{"compound": "titanium niobium vanadium silicide (Ti2NbVSi8)", "space_group": "Pmm2, no. 25", "system": "Ge dopant on a Si site (Ge_Si) (site 1 of 8), 6.25% Ge substitution", "method": "RPBE", "density of states within about 0.4 eV of the Fermi level [states/eV per atom]": 0.442}
{"compound": "NbWCN", "space_group": "Pmm2", "system": "neutral C vacancy, 32-atom cell", "method": "r2SCAN+SOC", "density of states within about 0.4 eV of the Fermi level [states/eV per atom]": 0.205}